Cs2NaInBr3Cl3 (space group Fmm2) | r²SCAN+D3(BJ) | highest zone-center phonon frequency of the computed cell: 262.7 cm^-1
half-Heusler ZrCoAs, +2.4% biaxial strain in the (001) plane, other dimensions held | r2SCAN meta-GGA (remark: without LO-TO splitting) | highest-frequency Γ mode without LO–TO splitting: 238 cm^-1
WC-type ruthenium monoboride, +2.4% biaxial strain in the (11-20) plane | GGA-PBEsol | volume per atom: 10 Å³/atom
Cr₄In (space group I4/m) | r2SCAN meta-GGA | volume per atom: 13 Å³/atom
ZnMoN₂ (space group P6₃/mmc), +1.5% biaxial strain in the (10-10) plane, other dimensions held | HSE06 hybrid DFT | frequency of the lowest Γ-point optical mode (negative values denote imaginary frequencies): 55.74 cm^-1
MgHgSn₂P₄ (space group I-4), +0.8% uniaxial strain along [001] | GGA-PBEsol | strain-induced change in total energy: 0.240 meV/atom | uniaxial tensile stress (negative in compression): 0.391 GPa
CdSnCl6 (space group R-3) | GGA-PBEsol | c33: 54.11 GPa | c44: 17.73 GPa | isotropic Poisson ratio (VRH): 0.258 | polycrystalline P-wave velocity: 3.420 km/s | S-wave velocity of the polycrystalline material: 1.954 km/s | Debye temperature from elastic constants: 222.5 K
RuPdGaAl (space group F-43m) | PBEsol+DMFT | largest lasting magnetic moment of any d shell in the paramagnetic regime: 0.113 μ_B | largest instantaneous d-electron local moment: 1.400 μ_B | m*/m_band: 1.125
SrMnRhAs₂ (space group F222) | GGA-PBEsol | S-wave velocity of the polycrystalline material: 2.145 km/s | Debye temperature from elastic constants: 267.9 K
V6Sn2O (space group Fm-3m) | SG4 | volume per atom: 14 Å³/atom
CsCO₃ (space group R-3c) | DFT-LDA | calculated VBM–CBM gap: 0.0 eV
TiCu₄Al (space group Cmmm) | r2SCAN meta-GGA (remark: without LO-TO splitting) | highest-frequency Γ mode without LO–TO splitting: 318 cm^-1